Simulation summary

According to HSE06 on r2SCAN geometries, a Ga atom (bonded to 5 O; 3.37 Å from the defect) at an O vacancy holding one H (charge -1; as H on metal; the missing O was bonded to 1 Ga and 2 Zn; nearest metals Zn at 1.6 Å, Ga at 1.6 Å, Zn at 2.2 Å, Zn at 2.6 Å and In at 3.3 Å) in amorphous mixed oxide of indium, gallium and zinc in the atomic proportions 2:1:1 (remark: such values missed their lab check; a learned potential made the glass; the structure isn't a minimum in HSE06; it may ionize in a larger cell; metals trap two of the electrons, and in HSE06 such forms are almost never as stable as charge +1) has a quadrupole coupling C_Q of ⁷¹Ga of 14.5 MHz.

At the r2SCAN+rVV10 level, a single Mo adatom on W(110) with Co in a quarter of its top layer (remark: this method missed its lab check on metal adatoms; the added element's arrangement is assumed) shows an adsorption energy from the free atom (negative if bound) of -5.303 eV.

At the RPBE-D3//r2SCAN+rVV10 level, PhSH adsorbed on Si0.5Ge0.5(100)-(2×1), with one H on each dimer atom (coverage 0.82 per nm², intact) (remark: not checked against measurements; one random arrangement of the alloy) shows an adsorption energy (negative if bound) of -0.43 eV.

According to r2SCAN+rVV10, the reaction Nb-O + H2O → Nb-OH + H-O of one molecule with one Nb-O bond in a-Nb₂O₅ (at one 1.91 Å bond picked as typical, with the attacked Nb bonded to 5 O, and the leaving O to 2 Nb at an angle of 151° to the bond) (remark: this method missed its lab check on reaction energies; a learned potential made the glass; other bonds change too; the search is unsure in glasses with a metal; the attacked bond doesn't fully break) has a reaction energy (from the free gas and the empty glass, negative if favourable) of -0.59 eV.

At the r2SCAN+rVV10 level, a hafnium atom occupying a gallium lattice site in GaSb-I shows a distance from the Hf atom to its nearest neighbour, Sb (charge +1) of 2.77 Å, a displacement of the Hf atom from the lattice site (charge +1) of 0.18 Å, a distance from the Hf atom to its nearest neighbour, Ga (charge 0) of 2.79 Å, a displacement of the Hf atom from the lattice site (charge 0) of 2.45 Å, a distance from the Hf atom to its nearest neighbour, Ga (charge -1) of 2.76 Å and a displacement of the Hf atom from the lattice site (charge -1) of 2.48 Å.

At the PBEsol ΔSCF on HSE06 geometries level, a Si atom (bonded to 4 O at 1.60 to 1.65 Å; 2.3 Å from the defect's centre; 0.3 Å into the amorphous InGaZnO4 from the interface) at interstitial H (charge +1; 1.8 Å into the amorphous SiO2 from the interface) in a stack of a-SiO₂/a-InGaZnO₄ stack (remark: atoms' shifts narrowly missed their lab check; one small model of the interface; includes a wider rearrangement of the stack; the frozen core made Si's shifts 12% too large in test molecules; includes this model's interface dipole) shows a core-level Si 2p binding-energy shift (relative to the mean line inside the amorphous SiO2 without the defect) of -0.41 eV, an initial-state part of the Si 2p shift (relative to the mean line inside the amorphous SiO2 without the defect) of 0.10 eV and a final-state (screening) part of the Si 2p shift (relative to the mean line inside the amorphous SiO2 without the defect) of -0.51 eV.

According to PBEsol ΔSCF on r2SCAN geometries, P on C's site next to interstitial C in 4H-SiC (P63mc) (4H polytype, charge +1, on the C site with 4 Si at 1.89 Å, atom: Si with 3 C at 1.85 to 1.87 Å and 1 P at 2.28 Å, 2.3 Å from the defect) (remark: such values missed their lab check; the frozen core may make Si's shifts 10 to 20% too large) has a core-level Si 2p binding-energy shift (relative to the same site in the perfect crystal) of 0.56 eV and a core-level Si 2p binding-energy shift (relative to the mean over Si's sites in the perfect crystal) of 0.54 eV.

At the ωB97X-D3(BJ) level, gaseous CF4⁺ (doublet, in loosely held pieces, cation of: carbon tetrafluoride) shows a Hirshfeld charge on the C atom of 0.52 e, a least positive Hirshfeld charge on one F atom of 0.08 e, a most positive Hirshfeld charge on one F atom of 0.13 e, a Hirshfeld spin population on the C atom of 0.00, a lowest Hirshfeld spin population on one F atom of 0.00 and a highest Hirshfeld spin population on one F atom of 1.

At the ωB97X-D3(BJ) level, gaseous MoO2I⁻ (triplet, anion of: iododioxomolybdenum) shows a zero-point energy of 0.164 eV.

At the r2SCAN+rVV10 level, polar orthorhombic (Pca21) Hf0.5Zr0.5O2 with Gd on 3.12% of the cation sites, Sc on 3.12% of the cation sites and compensating vacancies on 1.56% of the O sites (stress-free, one quasi-random Hf15Zr15GdScO63 cell, uniform polarization reversal through the tetragonal structure) (remark: 4f levels left out) shows a volume per cation site (at the transition state) of 33.68 Å³ and a calculated band gap (at the transition state) of 4.25 eV.

According to ωB97M-V//ωB97X-D3(BJ), the gas-phase dissociation Te(OH)(OiPr)⁺ → Te(OiPr) + OH⁺ (remark: not checked against measurements) has a dissociation energy at 0 K of 7.88 eV.

At the LAK on r2SCAN geometries level, an O atom (bonded to 3 In; 3.28 Å from the defect) at an O vacancy (charge 0; the missing O was bonded to 2 In and 1 Zn; nearest metals In at 1.7 Å, In at 1.9 Å, Zn at 2.1 Å, In at 3.4 Å and In at 3.5 Å) in amorphous mixed oxide of indium, gallium and zinc in the atomic proportions 10:1:1 (remark: such values missed their lab check; a learned potential made the glass; it may ionize in a larger cell) shows a quadrupole coupling C_Q of ¹⁷O of 3.60 MHz.

According to HISS, an O vacancy with added H and F near the interface of amorphous HfO2 on amorphous InGa3Zn2O8 (0.7 Å into the amorphous InGa3Zn2O8 from interface 1) (remark: one site in one model; the glass itself may hold the carrier; the passivant doesn't stay bonded at the defect; the same calculation in HSE06 missed its lab check) has a transition level above valence band of amorphous InGa3Zn2O8 (+2/0) of 3.75 eV.

At the scalar-relativistic PBE0 level, a pair of neutral Tc and Cs atoms in vacuum (lowest electronic state found, classical scattering by the repulsive part of the potential, by centre-of-mass energy) (remark: not checked against measurements) shows a momentum-transfer cross section (at 100 eV) of 5.52 Å², a momentum-transfer cross section (at 300 eV) of 3.55 Å², a momentum-transfer cross section (at 1000 eV) of 1.97 Å² and a momentum-transfer cross section (at 3000 eV) of 1.07 Å².

At the rev-vdW-DF2 level, SiFN(CH₃)₂* dissociation into N(CH₃)₂* and SiF* on the Co/Si-terminated CoSi(100) surface shows a N-Si distance in the transition state (breaking bond) of 3.15 Å, a magnitude of the transition state's imaginary frequency (rigid slab) of 82 cm-1, a net Bader charge on the adsorbate in the transition state of -0.42 e and a zero-point correction to the forward barrier of -0.04 eV.

According to ωB97M-V//ωB97X-D3(BJ), the protonolysis reaction WOCl₄(g) + N₂H₄(g) → WO(NH₂NH)Cl₃(g) + HCl(g) has a Eckart tunneling factor at the highest transition state (100 °C) of 1, a Eckart tunneling factor at the highest transition state (200 °C) of 1, a Eckart tunneling factor at the highest transition state (300 °C) of 1 and a Eckart tunneling factor at the highest transition state (400 °C) of 1.

At the r²SCAN level, an O atom (neighbours In at 2.05 Å (which has 3 O), In at 2.10 Å (6 O), In at 2.19 Å (6 O); 3.58 Å from the defect) at an O vacancy holding one H (charge 0; as H on metal; the missing O was bonded to 2 In and 2 Zn; nearest metals In at 2.0 Å, Zn at 2.0 Å, In at 2.2 Å, Zn at 2.7 Å and Ga at 3.6 Å) in amorphous mixed oxide of indium, gallium and zinc in the atomic proportions 5:1:6 (remark: not checked against measurements; a learned potential made the glass; this form is never the stable one in HSE06) shows an isotropic ¹⁷O hyperfine coupling of -35.9 MHz, a principal ¹⁷O hyperfine value (smallest in size) of -22.7 MHz, a principal ¹⁷O hyperfine value (middle in size) of -23.1 MHz and a principal ¹⁷O hyperfine value (largest in size) of -62.0 MHz.

According to LAK with a full core hole on r2SCAN geometries, an O atom (neighbours Ga at 1.85 Å (which has 4 O), Zn at 1.99 Å (4 O), Zn at 2.06 Å (4 O), Zn at 2.40 Å (4 O); 2.82 Å from the defect) at an O vacancy (charge 0; the missing O was bonded to 2 Ga and 1 Zn; nearest metals Ga at 1.4 Å, Ga at 1.6 Å, Zn at 1.7 Å, Ga at 3.1 Å and Ga at 3.5 Å) in amorphous mixed oxide of indium, gallium and zinc in the atomic proportions 1:1:4 (remark: such values missed their lab check; a learned potential made the glass) has a shift of the onset of the O K-edge absorption (relative to the same atom without the defect) of -0.20 eV and a shift of the centroid of the O K-edge absorption (relative to the same atom without the defect) of -0.12 eV.

According to LAK, ZrMoP (P6̄2m, hexagonal) (r2SCAN structure) has a ballistic conductance per area (across the (0001) plane) of 0.358 ×10¹⁵ S/m², a ballistic conductance per area (across the (10-10) plane) of 0.223 ×10¹⁵ S/m², a ballistic conductance per area (across the (11-20) plane) of 0.226 ×10¹⁵ S/m² and a ballistic conductance per area (across the (10-11) plane) of 0.334 ×10¹⁵ S/m².

At the RPBE//r2SCAN+rVV10 level, the reaction O-Hf(NMe2)3* → O-HfH(NMe2)2* + MeN=CH2 (β-hydride elimination; following O-H* + Hf(NMe2)4 → O-Hf(NMe2)3* + HNMe2; the grafted Hf is bonded to two O of the surface) on hydroxylated monoclinic HfO2(-111), with 2.3 terminal OH and 2.3 bridging OH per nm² (1.31 nm² cell) (remark: not checked against measurements) shows a reaction energy (to the separated products) of 1.80 eV, a reaction energy (to the separated products, at the best site found) of 1.02 eV, a reaction energy (to the adsorbed products, before desorption) of 1.88 eV and a desorption energy of the gaseous product of -0.08 eV.

At the r2SCAN+rVV10 with PBEsol's Born charges and ε∞ level, rutile-structured TiO₂ with 1 beryllium substituted for titanium and 2 interstitially incorporated hydrogen per 8 formula units (lowest arrangement found, stress-free, space group P1, the ideal rutile cell's axes a ≤ b, single domain at 0 K and fixed strain) (remark: this method missed its lab check; the rutile cell is partly reconstructed; the cell is polar, so this may be a frozen ferroelectric's response; undoped rutile TiO2 comes out much too soft) shows a permittivity between fields of ±1 MV/cm (along b) of 63.9, a polarization induced by 1 MV/cm (along b, in the stiffer sense) of 5.46 μC/cm², an energy density stored at 1 MV/cm (along b, in the stiffer sense) of 2.72 J/cm³, a polarization induced by 1 MV/cm (along b, in the softer sense) of 5.67 μC/cm² and an energy density stored at 1 MV/cm (along b, in the softer sense) of 2.86 J/cm³.

At the RPBE//r2SCAN+rVV10 level, the removal of one surface atom as SiF2(g) on initially unpassivated, dimerized silicon (100) in the buckled p(2×2) structure, after taking up 6.8 HF per nm² by adsorption (1.18 nm² cell) (remark: not checked against measurements; a rebuilt layer, which a real surface needn't reach; an upper bound) shows a removal energy (at the easiest site found, with any ligands taken from the surface) of 1.64 eV.

At the LAK level, YNi₄Si (Cmmm, orthorhombic) (r2SCAN structure, axes c < a < b) shows a product ρλ of resistivity and mean free path (constant mean free path, along a) of 15.2 ×10⁻¹⁶ Ω m², a product ρλ of resistivity and mean free path (constant mean free path, along b) of 9.51 ×10⁻¹⁶ Ω m², a product ρλ of resistivity and mean free path (constant mean free path, along c) of 10.6 ×10⁻¹⁶ Ω m² and a product ρλ of resistivity and mean free path (constant mean free path, from the conductivity's mean over directions) of 11.3 ×10⁻¹⁶ Ω m².

According to ωB97X-D3(BJ), the silyl-transfer reaction Al(CH₃)₂Cl + Si₂H₆ → Al(SiH₃)(CH₃)₂ + SiH₃Cl in the gas phase has a Al-Cl distance (reacting bond in the first reactant) of 2.11 Å, a Al-Cl Mayer bond order (reacting bond in the first reactant) of 1.14, a Hirshfeld charge on the Al in the first reactant of 0.58 e, a Si-Si distance (reacting bond in the second reactant) of 2.33 Å, a Si-Si Mayer bond order (reacting bond in the second reactant) of 0.95 and a Hirshfeld charge on the Si at the reaction site in the second reactant of 0.2 e.

At the B2GP-PLYP-D3(BJ)//ωB97X-D3(BJ) level, the gas-phase dissociative electron attachment e⁻ + Bi(vinyl)3 → Bi(vinyl)2 + C2H3⁻ (remark: not checked against measurements) shows a thermochemical threshold energy at 0 K of 1.83 eV.

At the r²SCAN level, a Ga atom (bonded to 5 O at 1.90 to 1.97 Å) (the higher in coupling of 2 such) in amorphous Ga2O3 (defect-free, quenched sample 2) (remark: such values missed their lab check; a learned potential made the glass) shows a quadrupole coupling C_Q of ⁷¹Ga of 17.3 MHz and a field-gradient asymmetry η of 0.63.

According to r2SCAN + transition-state theory with a kT/h prefactor, an O vacancy near the amorphous-Al₂O₃/bixbyite-In₂O₃(001) interface (7.3 Å into the bixbyite In2O3 from interface 1, total charge +2, reaction: H in the O vacancy + H on a nearby anion → the vacancy + H2) (remark: one path at one site in one model; may include a change elsewhere in the stack; an end point may not be fully relaxed; not checked against measurements) has a log10 of the zero-point-corrected forward rate per second (at 125 °C) of 6.2 and a log10 of the zero-point-corrected forward rate per second (at 400 °C) of 9.2.

At the HSE06 (partly with r2SCAN force constants) + T-matrix and Boltzmann transport level, a tantalum atom occupying a silicon lattice site in beta-Si₃N₄ (charge +1, no free-carrier scattering, 1e20 defects/cm³, averaged over directions) (remark: the same calculation in r2SCAN missed its lab check on dopants that give free carriers; the defect's scattering is probably a little low; this method makes the pure crystal's conductivity far too high) shows a lattice thermal conductivity at 300 K (free paths limited by boundaries to 20 nm) of 17.4 W/(m K), a lattice thermal conductivity at 300 K (free paths limited by boundaries to 100 nm) of 30.1 W/(m K) and a lattice thermal conductivity at 300 K (free paths limited by boundaries to 1000 nm) of 41.5 W/(m K).

At the PBEsol on HSE06 geometries level, a complex of a carbon atom occupying an oxygen lattice site and a nitrogen atom occupying an oxygen lattice site in alpha-Al₂O₃ (charge +2, spin 1/2, about C1 symmetry, nucleus: Al with 5 O at 1.86 to 2.00 Å and 1 N at 1.96 Å, 2.86 Å from the atom with the most spin) shows a net spin on the atom (in its Voronoi cell) of 0.012 electrons.

At the optB88-vdW//rev-vdW-DF2 level, the reaction tmm* → CH2C(CH)CH2* + H* on Ru(0001) (tmm: trimethylenemethane) (remark: the same calculation in rev-vdW-DF2 missed its lab check) shows an activation barrier from the adsorbed reactant of 0.91 eV.

According to HSE06-D3//r2SCAN+rVV10, NH2 adsorbed on GaN(0001), with NH2 on three in four of the top Ga atoms and NH3 on the rest (coverage 0.95 per nm², intact) (remark: not checked against measurements; the slab has an unscreened polarization field) has an adsorption energy (negative if bound) of -0.21 eV.

At the HSE06 on r2SCAN geometries level, a Ga atom (bonded to 5 O; to 4 O without the defect; 3.99 Å from the defect) at an O vacancy holding one H (charge +1; as H on metal; the missing O was bonded to 3 Ga; nearest metals Ga at 1.7 Å, Ga at 1.8 Å, Ga at 2.2 Å, Ga at 3.5 Å and Ga at 3.5 Å) in amorphous ternary oxide containing gallium and zinc in a mole ratio of 5 to 1 (remark: such values missed their lab check; a learned potential made the glass; the sign means little, as η is near 1) shows a quadrupole coupling C_Q of ⁷¹Ga of -15.5 MHz.